DFT results

[PET-OMat-S (machine-learned potential)] PtNiGeSi [P4mm]: cell volume per atom = 14.2 A^3/atom
[PET-OMat-S (machine-learned potential)] Cd4SnS5 [R-3m]: cell volume per atom = 21.7 A^3/atom